First-principles data

Q: What does r2SCAN meta-GGA give for AuCu2Mg intermetallic (space group I-4m2)?
A: The calculated energy gap is 0.00 eV.

Q: What does DFT-LDA give for As2Te5 (space group C2/m)?
A: The electronic DOS in a window of about ±0.2 eV centered on the Fermi energy is 0.118 states/eV per atom.

Task: estimate the WC result for Cs3RbNa2BiAs (space group P3m1) (remark: doubtful: it includes the strain energy of another functional's geometry).
Answer: ΔHf -0.36 eV per atom

Task: estimate the HSE06+D3 result for hafnium zirconium titanium selenide (HfZrTiSe6) (space group P312) (biaxially strained by +1% in the (0001) plane).
Answer: calculated direct band gap 1.435 eV, E_strained − E_unstrained 1.917 meV/atom and mean in-plane stress σ∥ (positive = tensile) 1.351 GPa

Q: What does r2SCAN meta-GGA give for In2Al3AsBi4 (space group R3m)?
A: The bulk elastic modulus is 44 GPa.

Q: What does optB86b-vdW give for tungsten molybdenum titanium selenide (WMo2TiSe8) (space group P3m1) (under uniaxial strain of +3.6% in the [11-20] direction)?
A: The electronic DOS in a window of about ±0.4 eV centered on the Fermi energy is 0.183 states/eV per atom.

Task: estimate the LDA (VWN) result for Rh2Mg2Sn intermetallic (space group P-3m1).
Answer: electronic DOS in a window of about ±0.2 eV centered on the Fermi energy 0.454 states/eV per atom

Task: estimate the r2SCAN meta-GGA result for TiTaPt2AlCu3 (space group Pmm2) (under biaxial strain of -3% in the (001) plane, other dimensions fixed).
Answer: electronic DOS in a window of about ±0.2 eV centered on the Fermi energy 0.577 states/eV per atom and mean in-plane stress σ∥ (positive = tensile) -13.88 GPa

Q: What does HLE17 give for Ti2InN (space group R3m) (-1.5% biaxial strain in the (11-20) plane)?
A: The electronic DOS in a window of about ±0.2 eV centered on the Fermi energy is 0.662 states/eV per atom and the ⟨vF⟩ is 2.259 10⁵ m/s.

Task: estimate the GFN1-xTB (tight binding) result for spinel ZnGa2O4 (biaxially strained by +1.5% in the (001) plane).
Answer: E_strained − E_unstrained 1.554 meV/atom and mean in-plane stress σ∥ (positive = tensile) 1.384 GPa

Q: What does MN12-SX give for K2SrPbSi2O7 (space group P3)?
A: The calculated direct band gap is 4.522 eV and the optical transition energy (median) is 10.58 eV.

Q: What does PET-OMat-S (machine-learned potential) give for L10 CoPt (space group P4/mmm) (+1% uniaxial strain along [001], other dimensions held)?
A: The E_strained − E_unstrained is 0.975 meV/atom and the uniaxial stress σ (positive in tension) is 2.375 GPa.

Q: What does DFT-LDA give for ZrTi3Si2 (space group Fmm2) (remark: doubtful: it includes the strain energy of another functional's geometry)?
A: The ΔHf is -0.71 eV per atom.

Task: estimate the r2SCAN meta-GGA result for Ti2Mn3Au (space group P63/mmc).
Answer: lowest zone-center optical phonon frequency (negative if imaginary) 72.99 cm-1

Task: estimate the DFT (PBEsol) result for ruthenium germanide (RuGe) (space group C2/m).
Answer: unit cell dimension a 11.64 Å, unit-cell parameter b 3.841 Å, c lattice constant 5.543 Å, density 9.593 g/cm³, average nearest-neighbour interatomic distance 2.501 Å and angle β between the conventional lattice vectors a and c 103.9 degrees

Task: estimate the HSE06 hybrid DFT result for Cs2NaSbO4 (space group I-4) (at a pressure of 0.5 GPa).
Answer: unit cell dimension a 6.439 Å, c lattice constant 8.394 Å, density 4.528 g/cm³, average nearest-neighbour interatomic distance 2.239 Å, min. O–1NN distance 1.886 Å and distance from O to its farthest first-shell neighbor 1.886 Å